{"formula": "Nb2SnC MAX phase", "sg": "P63/mmc", "xc": "DFT (r2SCAN)", "magnetic moment per atom [Bohr magnetons per atom]": 0.00}
{"formula": "Y6As5", "sg": "C2/m, No. 12", "xc": "DFT-PBEsol", "magnetic moment per atom [Bohr magnetons per atom]": 0.00}
{"formula": "TlPb2Se3", "sg": "Immm, No. 71", "xc": "r2SCAN+rVV10", "magnetic moment per atom [Bohr magnetons per atom]": 0.00}
{"formula": "KSb", "sg": "P2_1/c, No. 14", "xc": "DFT (r2SCAN)", "magnetic moment per atom [Bohr magnetons per atom]": 0.00}
{"formula": "ScSnH", "sg": "P-6m2", "xc": "DFT (r2SCAN)", "magnetic moment per atom [Bohr magnetons per atom]": 0.00}
{"formula": "SrTa2Ir2", "sg": "I4/mmm, No. 139", "xc": "DFT (r2SCAN)", "magnetic moment per atom [Bohr magnetons per atom]": 0.00}
{"formula": "Mg4VO5", "sg": "I4/m", "xc": "r2SCAN+U", "magnetic moment per atom [Bohr magnetons per atom]": 0.00}
{"formula": "YIrO4", "sg": "P2_1/c, No. 14", "xc": "DFT (r2SCAN)", "magnetic moment per atom [Bohr magnetons per atom]": 0.00}
{"formula": "gadolinium oxide (Gd2O3)", "sg": "R-3, No. 148", "xc": "DFT (r2SCAN)", "remark": "the magnetic order is undecided", "magnetic moment per atom [Bohr magnetons per atom]": 0.70}
{"formula": "Hf2ZrN", "sg": "Immm, No. 71", "xc": "DFT (r2SCAN)", "magnetic moment per atom [Bohr magnetons per atom]": 0.00}
{"formula": "ordered HgTe0.2Se0.8", "sg": "P3m1, No. 156", "xc": "r2SCAN+rVV10", "magnetic moment per atom [Bohr magnetons per atom]": 0.00}
{"formula": "HfMoN2", "sg": "P-6m2", "xc": "hybrid DFT (HSE06)", "magnetic moment per atom [Bohr magnetons per atom]": 0.00}
{"formula": "AgCuZnSnTe4", "sg": "I-4, No. 82", "xc": "r2SCAN+rVV10", "magnetic moment per atom [Bohr magnetons per atom]": 0.00}
{"formula": "PdMoO4", "sg": "P-1, No. 2", "xc": "r2SCAN+U", "magnetic moment per atom [Bohr magnetons per atom]": 0.00}
{"formula": "CaMnSnO4", "sg": "Pmc2_1, No. 26", "xc": "hybrid DFT (HSE06)", "magnetic moment per atom [Bohr magnetons per atom]": 0.00}
{"formula": "YCuIn2", "sg": "I4/mmm, No. 139", "xc": "r2SCAN+rVV10", "magnetic moment per atom [Bohr magnetons per atom]": 0.00}
{"formula": "BaZnAsF", "sg": "P4/nmm, No. 129", "xc": "r2SCAN+rVV10", "magnetic moment per atom [Bohr magnetons per atom]": 0.00}
{"formula": "ScTe5", "sg": "Cmcm, No. 63", "xc": "vdW-DF-cx", "magnetic moment per atom [Bohr magnetons per atom]": 0.00}
{"formula": "Y3Ga5O12 garnet", "xc": "hybrid DFT (HSE06)", "magnetic moment per atom [Bohr magnetons per atom]": 0.00}
{"formula": "potassium niobate (KNbO3)", "sg": "Amm2, No. 38", "xc": "r2SCAN+rVV10", "magnetic moment per atom [Bohr magnetons per atom]": 0.00}
{"formula": "Ti3TaN", "sg": "Pm, No. 6", "xc": "DFT (r2SCAN)", "magnetic moment per atom [Bohr magnetons per atom]": 0.00}
{"formula": "PtSn4", "sg": "Ccce, No. 68", "xc": "DFT-PBEsol", "magnetic moment per atom [Bohr magnetons per atom]": 0.00}
{"formula": "AuCu3-type YPd3", "xc": "DFT (r2SCAN)", "magnetic moment per atom [Bohr magnetons per atom]": 0.00}
{"formula": "Li2Ca3Zn2P4", "sg": "P-3m1, No. 164", "xc": "r2SCAN+rVV10", "magnetic moment per atom [Bohr magnetons per atom]": 0.00}
{"formula": "Ti3Os2Zn", "sg": "P-3m1, No. 164", "xc": "DFT (r2SCAN)", "magnetic moment per atom [Bohr magnetons per atom]": 0.00}
{"formula": "Na3HfNbSi3O12", "sg": "Cc, No. 9", "xc": "hybrid DFT (HSE06)", "magnetic moment per atom [Bohr magnetons per atom]": 0.00}
{"formula": "tetragonal strontium stannate", "sg": "I4/mcm, No. 140", "xc": "hybrid DFT (HSE06)", "magnetic moment per atom [Bohr magnetons per atom]": 0.00}
{"formula": "Ba4Nd4Zn3PtO15", "sg": "P6_3mc, No. 186", "xc": "r2SCAN+rVV10", "remark": "4f moments left out", "magnetic moment per atom [Bohr magnetons per atom]": 0.00}
{"formula": "Sc4Ir2Pd", "sg": "R-3m", "xc": "DFT (r2SCAN)", "magnetic moment per atom [Bohr magnetons per atom]": 0.00}
{"formula": "ordered ZnTe0.25Se0.75", "sg": "Pmn2_1, No. 31", "xc": "r2SCAN+rVV10", "magnetic moment per atom [Bohr magnetons per atom]": 0.00}
{"formula": "Ca5Ge3F", "sg": "I4/mcm, No. 140", "xc": "DFT (r2SCAN)", "magnetic moment per atom [Bohr magnetons per atom]": 0.10}
{"formula": "Mn2FeAl3", "sg": "C2/m, No. 12", "xc": "DFT (r2SCAN)", "magnetic moment per atom [Bohr magnetons per atom]": 0.00}